DFT results

A regular Si atom (as a self-trapping site) (charge +2; 0.6 Å into the amorphous SiO2 from the interface; nearest its centre are Si at 0.0 Å, O at 1.6 Å and O at 1.6 Å) in a stack of m-HfO2(001) on a-SiO2 was studied in PBEsol on HSE06 geometries (remark: atoms' shifts narrowly missed their lab check; one small model of the interface), where its initial-state O 1s binding-energy shift caused by the defect (one atom 3.3 Å from the defect's centre) equals 0.78 eV, its initial-state O 1s binding-energy shift caused by the defect (one atom 3.6 Å from the defect's centre) equals 0.71 eV, its initial-state O 1s binding-energy shift caused by the defect (one atom 3.8 Å from the defect's centre) equals 0.56 eV, its initial-state Hf 4f binding-energy shift caused by the defect (one atom 3.9 Å from the defect's centre) equals 0.50 eV and its initial-state Si 2p binding-energy shift caused by the defect (one atom 3.9 Å from the defect's centre) equals 0.64 eV. An Ar interstitial defect in TiSi2 [Cmcm] (ground-state configuration, 2 Ti and 7 Si around Ar, matrix Si forced out of lattice positions) was studied in r²SCAN, where its Bader charge of Ar equals -0.30 e and its Bader volume of Ar equals 14.4 Å³.